Within r²SCAN, Ba5In5Si [P-6m2] is found to have an elastic stiffness constant C11 of 45.5 GPa, an elastic stiffness constant C12 of 22.2 GPa, an elastic stiffness constant C13 of 18.2 GPa, an elastic stiffness constant C33 of 65.4 GPa and an elastic stiffness constant C44 of 12.4 GPa.